When the (110) diamond-cubic germanium surface (Fd3̄m, No. 227) (8.0 Å slab, dangling bonds saturated with H) is calculated with PET-OMat-S (machine-learned potential), the surface energy relative to the bulk and H2 molecules is 0.259 J/m². We ran LDA on the (110) 3C-silicon carbide surface (F4̄3m, No. 216) (9.3 Å slab, dangling bonds saturated with H) (remark: doubtful: it includes the strain energy of another functional's geometry) and found that its surface energy relative to the bulk and H2 molecules is -0.180 J/m². We ran PBEsol on the (111) diamond cubic silicon surface (Fd3̄m, No. 227) (12.6 Å slab, dangling bonds saturated with H) and found that its surface energy relative to the bulk and H2 molecules is 0.135 J/m². When the (110) zinc-blende Si₀.₅Ge₀.₅ surface (15.9 Å slab, dangling bonds saturated with H) is calculated with MACE-MPA-0 (machine-learned potential), the surface energy relative to the bulk and H2 molecules is 0.155 J/m². We ran r2SCAN on the (10-11) surface of C (R-3) (13.4 Å film, hydrogen-capped) and found that its surface energy relative to the bulk and H2 molecules is -1.683 J/m².